DFT results

We ran r2SCAN+rVV10 on the previously adsorbate-free (111) face of bixbyite-structure In₂O₃ carrying 2.3 hydrogen adatoms per square nanometer (1.78 nm² cell) (remark: electrons probably enter the slab's conduction band, so it's sensitive to the cell and method; from a provisional projection) and found that its mean ICOHP of the intact back bonds to In before the modification (surface O bonded to 1 H of the added atoms) is -4.16 eV and its mean ICOHP of the intact back bonds to In after the modification (surface O bonded to 1 H of the added atoms) is -2.56 eV.

We ran r2SCAN+rVV10 on InP(110) (initially clean) + 2.0 HCl(ads) per nm² (1.47 nm² cell) (remark: from a provisional projection) and found that its mean ICOHP of the intact back bonds to In before the modification (surface P bonded to 1 H of the added atoms) is -4.80 eV and its mean ICOHP of the intact back bonds to In after the modification (surface P bonded to 1 H of the added atoms) is -4.36 eV.